Calculated properties

Calculations on NpMnRbBr₆ (#163) with r2SCAN+U+rVV10 shifted to the HSE06 gap yield a n⊥c (λ = 589 nm) of 1.77 and a nc(589 nm) of 1.73. Calculations on CuPdMg₄ (#97) with DFT (r2SCAN) yield a spectral reflectance R(λ) at 450 nm of 74 %, a spectral reflectance R(λ) at 550 nm of 82 %, a spectral reflectance R(λ) at 633 nm of 82 % and a spectral reflectance R(λ) at 650 nm of 82 %.